TaWMo3 in Cm, no. 8 | PET-OMAD-S (machine-learned potential) | polycrystalline shear modulus in the Voigt-Reuss-Hill approximation: 91.03 GPa | VRH-averaged elastic modulus E: 243.7 GPa | isotropic Poisson ratio (VRH): 0.338 | vL (polycrystal): 5.215 km s⁻¹ | shear sound speed (polycrystalline): 2.577 km s⁻¹ | θD from the mean sound velocity: 343.1 K
ordered SnGe0.5Si1.5N4 in C2/m, no. 12, antimony substituting for silicon (6-fold site), 1 out of 6 | r2SCAN+D3(BJ) | ΔE_sub: 4.52 eV
(311)-oriented WRh3 surface in Pm-3m, no. 221, 10.4 Å thick film | r²SCAN | density of states within about 0.2 eV of the Fermi energy: 0.808 states/eV per atom
NbCrP in P31m, no. 157 | r²SCAN | density of states within about 0.4 eV of the Fermi energy: 0.701 states/eV per atom | max. atomic spin moment ms: 0.000 Bohr magnetons
MoSi2-type Au2Al in I4/mmm, As substituting for Al, 1 in 9 | rev-vdW-DF2 | density of states within about 0.4 eV of the Fermi energy: 0.263 states/eV per atom
(100)-oriented Cs2GeI4 surface in I4/mmm, no. 139, 14.5 Å thick film | PBEsol | theoretical smallest valence-to-conduction band gap at the same k-point: 0.968 eV
(100)-oriented TiSiO4 surface in P-421m, no. 113, 8.7 Å thick film | HSE12 | theoretical bandgap: 4.44 eV
EuGe2-type BaSi2 | PBEsol | density of states within about 0.2 eV of the Fermi energy: 0.379 states/eV per atom | mean Fermi velocity ⟨vF⟩: 5.820 10⁵ m/s
Zr2Pd9Ga in P4/mmm, no. 123, hafnium substituting for zirconium, 1 out of 4 | vdW-DF2 | density of states within about 0.4 eV of the Fermi energy: 0.298 states/eV per atom
(101)-oriented Y2SiSe surface in I41/amd, no. 141, 10.3 Å thick film | r²SCAN | workfunction: 3.34 eV
ZrPtSSe3, yttrium substituting for zirconium in a sheet, 1 out of 6 | PBEsol | theoretical largest energy gap near the Fermi level: 0.530 eV | theoretical HOMO-LUMO gap: 0.000 eV
CoPd in P-6m2, no. 187, nickel substituting for palladium (site 1 of 2), 25% Ni substitution | PBEsol | length of lattice vector a: 2.609 angstrom | unit-cell edge length c: 16.56 angstrom | ⟨d⟩ from the doped site to its 12 NNs: 2.563 angstrom
ordered Na0.5Li0.5Ag2Cl3 in Cmmm, no. 65 | HSE06 (remark: doubtful: it includes the strain energy of another functional's geometry) | mixing energy relative to NaAg2Cl3 and LiAg2Cl3 in the I4/mmm structure: 1.016 meV per atom
ScHfPtPd in F-43m, no. 216, neutral platinum monovacancy, simulation box of 32 atoms | r2SCAN+SOC | density of states within about 0.4 eV of the Fermi energy: 0.776 states/eV per atom
Sc3Ga in Pm-3m, Si substituting for Ga, 12.5% Si | PBEsol | density of states within about 0.4 eV of the Fermi energy: 1.296 states/eV per atom
K2Na2ZnCd3Bi2Sb2 in Cm | LDA (remark: doubtful: it includes the strain energy of another functional's geometry) | mixing energy relative to KNaCd2BiSb and KNaZn2BiSb in the P3m1 structure: -0.721 meV per atom
SbAsO3, sheet | HISS | ionization potential: 7.07 eV
CaY2Au3 in P4/mmm, (101) surface, 10.1 Å film | PBEsol | workfunction: 3.44 eV
(001)-oriented BaCuSn2 surface in Cmcm, no. 63, 9.2 Å thick film | LDA (remark: doubtful: it includes the strain energy of another functional's geometry) | surface energy σ: 0.87 J/m2
CoPd3Se6 in R-3, no. 148 | r²SCAN | E_f: -0.30 eV/atom
(001)-oriented Y2Te3 surface in Fddd, no. 70, 6.4 Å thick film | PET-OMAD-S (machine-learned potential) | surface energy σ: 0.46 J/m2
Ag4Cu in P4/mmm, no. 123, magnesium substituting for silver (site 5 of 5), 12.5% Mg substitution | LDA | density of states within about 0.4 eV of the Fermi energy: 0.282 states/eV per atom
CaPdCuGa in R3m | PET-OMAD-S (machine-learned potential) | min. optical phonon freq. at Γ (imag. as negative): 66.09 cm^-1
MgLaSn in I4/mmm | HISS | density of states within about 0.2 eV of the Fermi energy: 0.383 states/eV per atom
SiS2 in Pna21, no. 33 | GW (G0W0 from r2SCAN) | theoretical bandgap: 4.72 eV
Hf3Zr4CN6 in P1 | r²SCAN | length of lattice vector a: 3.232 angstrom | lattice parameter b: 5.613 angstrom | unit-cell edge length c: 9.722 angstrom
Ca2Ni2Zn in Immm, no. 71, neutral calcium-on-zinc antisite, vs. pure elements, 40 atoms/cell | PET-OMat-S (machine-learned potential) | energy of formation: 1.43 eV
Cr23C6 in Fm-3m, no. 225, silicon substituting for carbon, 1 out of 6 | r²SCAN | ΔE_sub: 1.85 eV
WPt6Ni in P4/mmm | PBEsol | density of states within about 0.4 eV of the Fermi energy: 1.084 states/eV per atom | spin polarisation near the Fermi level: -13.75 % | max. atomic spin moment ms: 0.393 Bohr magnetons
Ta6Ru5Rh in C2/m, no. 12 | r2SCAN+SOC | density of states within about 0.4 eV of the Fermi energy: 0.597 states/eV per atom
Ca2Au9Sn in C2/m, Pd substituting for Au (6-fold site), 1 in 27 | PET-OMAD-S (machine-learned potential) | ΔE_sub: -0.28 eV
(010)-oriented LaYCo2 surface in Amm2, no. 38, 6.0 Å thick film | HSE06 | theoretical bandgap: 0.00 eV